DFT results

## Ru(C2H4)Cl(CO)3* → RuCl(CO)3* + C2H4* on Ru(0001)
harmonic transition-state theory on optB88-vdW//rev-vdW-DF2 results
remark: the same calculation in rev-vdW-DF2 missed its lab check on barriers; only an estimate, as no saddle converged
base-10 logarithm of the per-site reverse rate constant in s⁻¹ at 300 °C and unit coverages: 3.3